Calculated properties

SnZr2TeS2Se3, 2D sheet by DFT (PBEsol) => workfunction 5.43 eV
TiPbPBr, 2D sheet, fixed ZrPbPBr cell by HSE06 hybrid DFT (remark: doubtful: this k-mesh is coarse for a metal) => workfunction 4.34 eV
NbS2, 2D sheet by DFT-LDA => workfunction 5.49 eV
NbSnSSe3, 2D sheet, fixed VSnSSe3 cell by revPBE => workfunction 5.12 eV
SnHfS2Se2, 2D sheet by r2SCAN meta-GGA (remark: doubtful) => workfunction 6.09 eV
SnIn2Se4, 2D sheet by rev-vdW-DF2 => workfunction 5.45 eV
NbWS2Se2, 2D sheet by DFT (PBE) => workfunction 5.59 eV
ZnSiS3, sheet, on the lattice of CdSiS3 by DFT-LDA (remark: doubtful) => workfunction 5.35 eV
Zr2SSe2Te, 2D sheet, biaxially strained in plane by +2% by DFT (PBEsol) => workfunction 5.13 eV
TaVSe2S2, sheet by DFT (PBEsol) (remark: doubtful) => workfunction 4.90 eV
TiSnSe4, 2D sheet, biaxially strained in plane by -1.5% by DFT (PBEsol) => workfunction 5.69 eV
VHfS2Se2, 2D sheet, uniaxial strain εxx = +1%, x ∥ shortest lattice vector by DFT (PBE) (remark: doubtful) => workfunction 5.50 eV
C, 2D sheet by DFT (PBEsol) (remark: doubtful) => workfunction 4.31 eV
PbGeSe2Te, 2D sheet, fixed PbSnSe2Te cell by HSE06 hybrid DFT (remark: doubtful: this k-mesh is coarse for a metal) => workfunction 5.97 eV
VSnSSe3, sheet by revPBE => workfunction 5.42 eV
MoSnS2Se2, 2D sheet by DFT (PBEsol) (remark: doubtful) => workfunction 5.49 eV
Hf4S3Te3Se2, 2D sheet by WC (remark: doubtful) => workfunction 5.07 eV
TaWTe4, 2D sheet, biaxially strained in plane by +1.5% by DFT (PBEsol) => workfunction 4.95 eV
TiSSe, 2D sheet by HSE03 (remark: doubtful: this k-mesh is coarse for a metal) => workfunction 5.26 eV
WS2, 2D sheet, in-plane uniaxial ε = +0.75%, ⊥ shortest lattice translation by DFT (PBEsol) (remark: doubtful) => workfunction 5.70 eV
LaI2, 2D sheet, biaxially strained in plane by +3.2% by PW91 => workfunction 4.00 eV
TaIrTe4, 2D sheet, biaxially strained in plane by +1% by r2SCAN meta-GGA => workfunction 4.58 eV
ZrSnSe4, 2D sheet, in-plane uniaxial ε = -2.4%, ⊥ shortest lattice translation by DFT (PBEsol) => workfunction 5.88 eV
WZrTiS6, 2D sheet by HSE03 (remark: doubtful: this k-mesh is coarse for a metal) => workfunction 5.59 eV